| crystal | symmetry | case | method | remark | result |
|---|---|---|---|---|---|
| AgCu₂AuSn₂ | I4mm | (100)-plane biaxial strain: +1% | PET-MAD-S 1.6 (machine-learned potential) | - | strain energy per atom 1.426 meV per atom; mean in-plane normal stress in the tension-positive convention 1.186 GPa |
| ordered SrGa₁.₅Al₂.₅ | P2 | - | DFT-LDA | doubtful: it includes the strain energy of another functional's geometry | E_form -0.35 eV/atom |
| VPtS₂Se₂ | P-3m1 | - | DFT (PBE) | - | total magnetic moment per atom 0.21 μ_B/atom |
| SnSi4C5 | Imm2 | -1% biaxial strain in the (001) plane | DFT (PBEsol) | - | calculated smallest direct gap 0.931 eV |